YCoSb2 (P4/nmm, tetragonal), point defect H_i^×, supercell of 32 atoms; PBEsol+DMFT; maximum long-time d-shell magnetic moment in the paramagnetic phase: 0.554 μ_B; largest instantaneous d-shell magnetic moment: 1.433 μ_B
NbRuCo (11-20) (P63/mmc, hexagonal), film 8.4 angstroms in thickness; HISS; work function: 4.65 eV
Hf2Nb2C3 (P-1, triclinic); PBEsol; cell volume per atom: 13.1 Å³ per atom
Rh2PdZn3 (P4/mmm), (110) surface, 8.4 Å film; r2SCAN; mean nearest-neighbor separation: 2.563 Å; film thickness t from the outermost nuclear positions: 6.488 Å; closest atom–atom distance: 2.534 Å
Rb2ZrBr6 (111) (Fm-3m, cubic), film 18.4 angstroms in thickness; HSE06; mean nearest-neighbor separation: 2.874 Å; film thickness t from the outermost nuclear positions: 15.63 Å; closest atom–atom distance: 2.607 Å
Sn2Te5 (100) (C2/m, monoclinic), film 11.7 angstroms in thickness; LDA; E_vac − E_CBM: 4.02 eV
Cs2PdS2 (010) (Immm, orthorhombic), film 18.4 angstroms in thickness; r2SCAN; E_vac − E_CBM: 3.05 eV
YNiGe2 (001) (Cmcm, orthorhombic), film 4.1 angstroms in thickness; PBEsol; E_surf: 1.33 J/m2